Q: What does rev-vdW-DF2 give for the band of the Mo-O stretch of O bonded to Mo and Sn (one mode per cell) at the reacting site after the step MoO2Cl2 → MoO2Cl* + Cl* on bare rutile SnO2(110) (1.3 nm² cell) (remark: the product may have lower forms)?
A: The d_avg of the bonds involved in the stretching mode is 1.796 Å.

Task: estimate the r2SCAN result for substitutional hydrogen on an oxygen site, H_O, in amorphous indium hafnium zinc oxide (In:Hf:Zn = 3:1:2) (charge +1, with H bonded to Zn at 1.91 Å, In at 2.09 Å, In at 2.17 Å, and 2.66 Å from the nearest O) (remark: a learned potential made the glass; this method's wavenumbers just missed their lab check).
Answer: highest H vibrational frequency in the harmonic approximation 1037 1/cm and net atomic charge of H from Bader analysis -0.52 e

Q: What does HSE06 + one-dimensional multiphonon theory give for substitutional Cr on the Al site in 2H-AlN (net spin 1 μB at charge +2 and 2 μB at charge +1) (remark: depends on where the coupling is taken; such values missed their lab check badly, and real capture can be far faster)?
A: The direct nonradiative multiphonon hole capture cross section at T = 300 K, initial charge state +1 is 2.8e-23 cm², the direct nonradiative multiphonon hole capture cross section at T = 150 K, initial charge state +1 is 2.9e-24 cm², the direct nonradiative multiphonon hole capture cross section at T = 450 K, initial charge state +1 is 1e-22 cm², the direct multiphonon hole capture coefficient at 300 K for the defect in charge state +1 is 2.6e-16 cm³/s and the activation energy of the hole capture cross section near 300 K for charge state +1 is 0.08 eV.

Q: What does r2SCAN+rVV10+SOC give for Ta on W's site in free-standing monolayer WSe2 (2H) under 2% biaxial compression (remark: depends on the cell's size; a carrier spreads over the cell; such values missed their lab check)?
A: The transition level ε(0/-) measured from the VBM is 0.42 eV, the transition level ε(0/-) measured down from the CBM is 1.00 eV and the defect level ε(0/-1) with respect to the vacuum level is -4.61 eV.

Q: What does HSE06 give for interstitial H near the interface of HfO2/SiO2 on Si0.75Ge0.25(001) strained to Si (0.0 Å into the Si0.75Ge0.25 from interface 1, the upper (001) face of Si0.75Ge0.25 against SiO2, bonded to 1 Ge + 1 Si at charge +1, bonded to 1 Si at charge -1) (remark: one site in one model; this method missed its lab check)?
A: The (0/-1) charge transition level above the VBM of Si0.75Ge0.25 is 0.70 eV, the E_CBM(Si0.75Ge0.25) − ε(0/-1) is 0.21 eV, the (0/-1) charge transition level above the a-SiO2 VBM is 4.92 eV, the trap level (0/-1) below EC of a-SiO2 is 2.55 eV, the (0/-1) charge transition level above the a-HfO2 VBM is 4.16 eV and the trap level (0/-1) below EC of a-HfO2 is 1.40 eV.

Q: What does rev-vdW-DF2//r2SCAN+rVV10 give for CHF3 on a GaN(0001) slab with OH on three out of four top Ga atoms and H2O on the others (coverage 0.95 per nm², intact) (remark: not checked against measurements; the slab has an unscreened polarization field; the surface is metastable, as it has a lower form)?
A: The Ead (negative values indicate attraction to the surface) is -0.24 eV.

Q: What does LAK on r2SCAN geometries give for an O atom (bonded to 3 Ga; 3.18 Å from the defect) at interstitial H (charge +1; as a hydroxyl; nearest metals Ga at 2.4 Å, Ga at 2.4 Å, Ga at 2.8 Å, Zn at 2.9 Å and Ga at 3.0 Å) in amorphous InGaZnO_x (In/Ga/Zn molar ratio 1/4/1) (remark: such values missed their lab check; a learned potential made the glass)?
A: The oxygen-17 quadrupolar coupling C_Q is 4.96 MHz.

Task: estimate the r2SCAN result for an excess carbon atom in a-Ru72B28 (in one cell, at the most stable site, with nearby atoms Ru 1.96, Ru 2.02, Ru 2.03, Ru 2.06, Ru 2.26, Ru 2.37 Å away, without zero-point energy) (remark: not checked against measurements; a site's energy may be too low, if the glass itself settled; a most stable site has a host atom moved to another place, and a lower one may have been missed; a learned potential made the glass).
Answer: solution energy at the most stable site per atom, relative to diamond 0.15 eV

Task: estimate the TASK on r2SCAN+rVV10 geometries result for 2H-WSe2 (P63/mmc) with Hf on 4.17% of the W sites (6.7×10²⁰ cm⁻³) (bulk layered crystal, periodic array of neutral dopants, at the undoped r2SCAN+rVV10 lattice, no spin-orbit coupling) (remark: not checked against measurements).
Answer: calculated EC − EV of the undoped host 1.395 eV

Q: What does HISS give for a S vacancy defect in zinc-blende ZnS (net spin 0 μB at charge +2 and 1 μB at charge +1) (remark: one charge is never the lowest (negative U); this method missed its lab check)?
A: The transition level ε(2+/+) measured from the VBM is 2.43 eV and the transition level ε(2+/+) measured down from the CBM is 1.49 eV.

Q: What does RPBE give for palladium at a Σ = 27 (115)[1-10] symmetrical tilt boundary in an fcc copper bicrystal (one solute atom per 1.00 nm²) (remark: only its sign in r2SCAN was checked against measurements)?
A: The free-surface minus interface segregation energy per solute atom (Rice-Wang, negative = embrittling), with the most stable site on either fracture surface is 0.07 eV.

Task: estimate the HSE06 result for substitutional C on the Al site in sapphire (Al2O3) (net spin 1 μB at charge 0 and 0 μB at charge -1) (remark: it has rearranged away from the named sites; such values missed their lab check).
Answer: Franck–Condon shift dFC in charge state 0, from the geometry of charge state -1 2.72 eV, HR factor, q = 0, starting at the q = -1 geometry 48, effective phonon energy ħΩ in charge state 0, along the 0/-1 configuration coordinate 52 meV, Franck–Condon shift dFC in charge state -1, from the geometry of charge state 0 2.65 eV, HR factor, q = -1, starting at the q = 0 geometry 36 and effective phonon energy ħΩ in charge state -1, along the 0/-1 configuration coordinate 70 meV

Q: What does HSE06 give for substitutional vanadium on the B site in cubic BAs (net spin 2 μB at charge 0 and 3 μB at charge -1, in a metastable form at charge -1)?
A: The generalised configuration coordinate offset ΔQ between the 0 and -1 charge states is 3.29 amu^½ Å and the largest single-atom relaxation between charge states 0 and -1 is 0.26 Å.

Q: What does transition-state theory with Eckart tunneling on ωB97M-V//ωB97X-D3(BJ) give for the gas-phase protolysis SiH2ClOCH3 + CH3OH → SiH2(OCH3)2 + HCl (remark: this method missed its lab check on rates; part of the path wasn't followed, so the barrier may be higher)?
A: The log10 of the fraction of collisions leading to reaction at 100 °C (high-pressure limit) is -12.2, the log10 of the fraction of collisions leading to reaction at 200 °C (high-pressure limit) is -10.9, the log10 of the fraction of collisions leading to reaction at 300 °C (high-pressure limit) is -9.9 and the log10 of the fraction of collisions leading to reaction at 400 °C (high-pressure limit) is -9.3.

Task: estimate the r2SCAN ΔSCF on r2SCAN+rVV10 geometries result for a surface Si atom (bonded to 3 Si, and to Ti of the adsorbate; 0.2 Å below the adsorbate-free surface's top heavy atom) beside the adsorbed product of the step Ti(NMe2)4 → Ti(NMe2)3* + NMe2* on Si(100)-p(2×2) (clean, buckled dimers) (coverage 0.85 per nm²) (remark: its lab check passed, but had no case like this; the product may have lower forms).
Answer: Si 2p3/2 binding energy (referenced to the vacuum level of the adsorbate-free surface, calibrated to one measured line) 103.84 eV, XPS chemical shift of Si 2p3/2 from the substrate component -0.41 eV, Si 2p3/2 initial-state shift vs. the substrate line -0.37 eV and final-state contribution to the Si 2p3/2 core-level shift relative to the substrate peak -0.04 eV

Q: What does r2SCAN with HSE06 band edges give for Sb on Al's site in luzonite Ga3AlAs4 in P-43m (an ordered alloy) (remark: such peaks were too low in GaN)?
A: The emission peak energy for radiative electron capture in charge state +2 is 0.69 eV.